Computed values

mBEEF run on Ta5Cr in C2/m finished: density of states within about 0.2 eV of the Fermi energy = 1.222 states/eV per atom